Computed values

We ran LAK on r2SCAN geometries on an O atom (bonded to 1 In and 2 Ga; 3.97 Å from the defect) at an O vacancy holding one H (charge -1; as H on metal; the missing O was bonded to 3 In and 1 Zn; nearest metals Zn at 1.7 Å, In at 2.0 Å, In at 2.3 Å, In at 2.3 Å and Zn at 3.0 Å) in amorphous InGaZnO4 (a-InGaZnO4) (remark: such values missed their lab check; a learned potential made the glass; it may ionize in a larger cell; metals trap two of the electrons, and in HSE06 such forms are almost never as stable as charge +1) and found that its nuclear quadrupole coupling constant C_Q of ¹⁷O is 3.57 MHz.